Calculated properties

formula  space group  system  method  remark  result
substrate-free film comprising 5 (111) cation planes of the cubic ZrO$_{2}$ crystal (P$\bar{4}$3m)  -  1 HF adsorbed on each surface per 45 Å² cell  one-shot HSE06 on r²SCAN+rVV10 orbitals and geometries  not checked against measurements; the film left that phase as it relaxed, and what it became depends on the search  surface excess energy per unit area relative to the parent crystal and gaseous HF at 0 K, averaged over both sides 0.268 J m-2; total energy referenced to the bulk monoclinic (P21/c) crystal and isolated HF molecules at T = 0 K 201.9 meV per cation
HfO$_{2}$ (hafnium oxide)  No. 137  Gd at the Hf position  r²SCAN with HSE06 band edges  a further charge may be stable; this method missed its lab check  only stable charge state q -1 e